- rhombohedral BiAlO3: vdW-DF2 hole mass (harmonic mean over directions) 1.549 m_e
- ZnPbSSe (P3m1, trigonal): TPSS (remark: doubtful) hole mass (harmonic mean over directions) 0.600 m_e